Computed values

Compound  Case  Theory  Remark  Average majority-spin Tc d-level energy in the conduction band above the valence-band edge [eV]  Majority-spin conduction-band Tc d level, bottom relative to E_VBM [eV]  Majority-spin Tc d CB resonance, upper edge above E_v [eV]  Filling of the majority-spin Tc d level in the conduction band [%]  Fraction on Tc of the Tc d level in the majority-spin conduction band [%]
2H-MoS2:Tc (P63/mmc, [Tc] = 7.7×10²⁰ cm⁻³, 4.17% of Mo sites)  bulk layered, fixed cell of the undoped crystal (r2SCAN+rVV10), periodic neutral dopants, C2v site, SOC excluded  TASK on r²SCAN+rVV10 geometries  not checked against measurements; another form is close in energy, and other methods may prefer it  1.29  1.20  1.39  0.0  27